According to HSE06 on r²SCAN geometries, an O atom (bonded to 1 In, 1 Ga and 2 Zn; 3.24 Å from the defect) at interstitial H (charge -1; as H on metal; nearest metals Ga at 1.6 Å, Zn at 2.0 Å, Ga at 2.6 Å, Zn at 3.1 Å and In at 3.2 Å) in amorphous InGaZnO4 of low density (5.53 g/cm³) (remark: such values missed their lab check; a learned potential made the glass; usually not the lowest form at this charge) has a C_Q (e²qQ/h) of ¹⁷O of 1.96 MHz.